Simulation summary

We ran r2SCAN+rVV10 on an F atom (bonded to C; F-C 1.33 Å; one of 3 alike) of intact adsorbed hexafluoroacetylacetone (enol) on clean surface of InGaZnO4 in the amorphous phase (0.86 nm⁻² coverage) (remark: one small patch, and a learned potential made the glass; at best metastable, as a reacted form is lower; a bond of the surface opens) and found that its vertical offset Δz from the highest non-H atom of the pre-adsorption surface is 2.3 Å.

When an N atom (in C6H15HfN2; bonded to 2 C and Hf, and to Hf of the surface; N-C 1.47 to 1.49 Å, N-Hf 2.16 Å, N-surface Hf 2.49 Å) of the adsorbed product of the step O-Hf(NEtMe)3* → O-Hf(NEtMe)(NMeCHMe)* + HNEtMe (earlier: Hf(NEtMe)4 binds at O-H and loses NEtMe as HNEtMe) on hydroxylated monoclinic HfO2 (-111) facet with 2.3 terminal OH and 2.3 μ-OH groups per nm² (0.76 nm⁻² coverage) is calculated with r2SCAN+rVV10 (remark: the product may have lower forms), the vertical offset Δz from the highest non-H atom of the pre-adsorption surface is 0.9 Å.

When an F atom (bonded to Mo; F-Mo 1.83 Å; one of 2 alike) of intact adsorbed MoF6 on pristine cobalt (0001) substrate (1.19 nm⁻² coverage) is calculated with r2SCAN+rVV10 (remark: at best metastable, as a reacted form is lower), the vertical offset Δz from the highest non-H atom of the pre-adsorption surface is 4.2 Å.

We ran r2SCAN+rVV10 on an N atom (in C9H24N3Zr; bonded to 2 C and Zr; N-C 1.44 to 1.45 Å, N-Zr 2.04 Å) of reacted Zr(NEtMe)4 (split into C9H24N3Zr (on O and Si) and C3H8N (on Si)) on amorphous SiO2 after drying, with 1.4 free OH/nm² and exposed, strained Si centers (0.69 nm⁻² coverage) (remark: one small patch, and a learned potential made the glass; the surface is metastable, as it has a lower form; other products may be lower) and found that its vertical offset Δz from the highest non-H atom of the pre-adsorption surface is 2.5 Å.

We ran r2SCAN+rVV10 on an N atom (bonded to 2 C and Ta, and to Si of the surface; N-C 1.49 to 1.50 Å, N-Ta 2.18 Å, N-surface Si 2.00 Å) of intact adsorbed Ta(NMe2)5 on bare Si(100) p(2×2) surface with tilted dimers (0.85 nm⁻² coverage) (remark: partly dissociated, with a bond stretched by over 18%; at best metastable, as a reacted form is lower) and found that its vertical offset Δz from the highest non-H atom of the pre-adsorption surface is 1.5 Å.

We ran r2SCAN+rVV10 on a Cl atom (in Cl3Hf; bonded to Hf; Cl-Hf 2.34 Å) of the adsorbed product of the step O-H* + HfCl4 → O-HfCl3* + HCl on OH-terminated anatase TiO2(001) (4.7 terminal OH nm⁻²) (0.78 nm⁻² coverage) (remark: the real surface's full reconstruction is left out; the product may have lower forms) and found that its vertical offset Δz from the highest non-H atom of the pre-adsorption surface is 2.5 Å.

We ran r2SCAN+rVV10 on a Cl atom (in Cl3Hf; bonded to Hf; Cl-Hf 2.29 Å; one of 2 alike) of the adsorbed product of the step Si-H* + HfCl4 → Si-HfCl3* + HCl on 4H-SiC(0001), with one H on each top Si atom (coverage 1.02 per nm²) (remark: the product may have lower forms) and found that its vertical offset Δz from the highest non-H atom of the pre-adsorption surface is 3.8 Å.

We ran r2SCAN+rVV10 on a C atom (bonded to H and 2 C, and to 2 Ru and Al of the surface; one of 3 alike) of intact adsorbed NiCp2 on bare RuAl(110) surface (1.00 nm⁻² coverage) (remark: partly dissociated, with a bond stretched by over 18%) and found that its vertical offset Δz from the highest non-H atom of the pre-adsorption surface is 1.8 Å.

We ran r2SCAN+rVV10 on an N atom (in C6H18HfN3; bonded to 2 C and Hf; N-C 1.45 Å, N-Hf 2.07 Å) of the adsorbed product of the step N-H* + Hf(NMe2)4 → N-Hf(NMe2)3* + HNMe2 on a-Si3N4 with 4.3 NH2/nm² and 4.3 NH/nm² (0.86 nm⁻² coverage) (remark: one small patch, and a learned potential made the glass; the surface is metastable, as it has a lower form; the product may have lower forms) and found that its vertical offset Δz from the highest non-H atom of the pre-adsorption surface is 1.8 Å.

When a Mo atom (bonded to 2 O and 2 Cl, and to 2 Mo of the surface) of intact adsorbed MoO2Cl2 on pristine molybdenum (110) substrate (0.89 nm⁻² coverage) is calculated with r2SCAN+rVV10 (remark: partly dissociated, with a bond stretched by over 18%; at best metastable, as a reacted form is lower), the vertical offset Δz from the highest non-H atom of the pre-adsorption surface is 1.9 Å.

We ran r2SCAN+rVV10 on a Xe atom (no bond to the surface) of reacted XeF2 (split into Xe (with no bond to the surface) and 2 × F (on Zr)) on hydroxylated m-ZrO2(-111) at a bridging OH coverage of 4.5 nm⁻² (0.75 nm⁻² coverage) (remark: other products may be lower) and found that its vertical offset Δz from the highest non-H atom of the pre-adsorption surface is 2.9 Å.

We ran r2SCAN+rVV10 on a C atom (bonded to N and 2 C, and to Ru of the surface; C-N 1.38 Å, C-C 1.42 to 1.46 Å, C-surface Ru 2.19 Å) of intact adsorbed benzotriazole on pristine ruthenium (0001) substrate (0.99 nm⁻² coverage) and found that its vertical offset Δz from the highest non-H atom of the pre-adsorption surface is 2.0 Å.

When a C atom (bonded to O and 2 C, and to Ir of the surface; C-O 1.40 Å, C-C 1.49 to 1.51 Å, C-surface Ir 2.18 Å) of intact adsorbed acetylacetone (enol) on pristine iridium (111) substrate (0.98 nm⁻² coverage) is calculated with r2SCAN+rVV10, the vertical offset Δz from the highest non-H atom of the pre-adsorption surface is 2.1 Å.

We ran r2SCAN+rVV10 on a Zr atom (in Cl3Zr; bonded to 3 Cl, and to 4 Si and 3 Co of the surface) of reacted ZrCl4 (split into Cl3Zr (on Co and Si) and Cl (on Co and Si)) on CoSi2(111) (bare, Si-Co-Si termination) (0.91 nm⁻² coverage) (remark: other products may be lower) and found that its vertical offset Δz from the highest non-H atom of the pre-adsorption surface is 1.6 Å.

We ran r2SCAN+rVV10 on an N atom (bonded to 2 C and Sn, and to Al of the surface; N-C 1.47 Å, N-Sn 2.45 Å, N-surface Al 1.98 Å; one of 2 alike) of intact adsorbed Sn(NMe2)4 on bare NiAl(110) surface (1.08 nm⁻² coverage) (remark: partly dissociated, with a bond stretched by over 18%) and found that its vertical offset Δz from the highest non-H atom of the pre-adsorption surface is 2.3 Å.

We ran r2SCAN+rVV10 on a Cl atom (in Cl3Ti; bonded to Ti; Cl-Ti 2.17 Å) of reacted TiCl4 (split into Cl3Ti (on Al and O) and Cl (on Al)) on clean surface of Al2O3 in the amorphous phase (0.90 nm⁻² coverage) (remark: one small patch, and a learned potential made the glass; other products may be lower) and found that its vertical offset Δz from the highest non-H atom of the pre-adsorption surface is 2.7 Å.